Computed values

Within time-dependent r2SCAN, BN (F-43m) is found to have a TDDFT principal electron energy-loss peak position of 32.5 eV.

Within time-dependent r2SCAN, Al5 Li1 S8 (Pmma, orthorhombic) is found to have a TDDFT principal electron energy-loss peak position of 19.7 eV.

Within time-dependent r2SCAN, Al1 Li1 S4 Si1 (I-4, tetragonal) is found to have a TDDFT principal electron energy-loss peak position of 18.9 eV.

Within time-dependent r2SCAN, S8 V5 (C2/m, monoclinic) is found to have a TDDFT principal electron energy-loss peak position of 22.1 eV.